DFT results

SrPtSb2 (Cmmm) by HISS -> density of states within about 0.2 eV of the Fermi level 0.095 states/eV per atom, shear modulus (Hill average) 24.53 GPa, Young's modulus (Hill average) 63.77 GPa, Poisson's ratio (Hill average) 0.300, longitudinal speed of sound in a polycrystal 3.297 km/s, transverse speed of sound in a polycrystal 1.763 km/s
Ti₄Cu₂SbP₅ (Fmm2) by PET-OMAD-S (machine-learned potential) -> bulk modulus 132 GPa